First-principles data

TaNbCo<sub>3</sub>Ga (P-6m2), [0001] axis strained uniaxially by -1.6%; PET-OMat-S (machine-learned potential); volume: 13.2 Å³/atom
Ba<sub>3</sub>CdF<sub>8</sub> (Pm-3m); PBE+D3(BJ); volume: 18.4 Å³/atom
Sn3Si3N8 (Pm); r2SCAN; volume: 13.3 Å³/atom
NaMgP (P6<sub>3</sub>mc); PBEsol; volume: 24.5 Å³/atom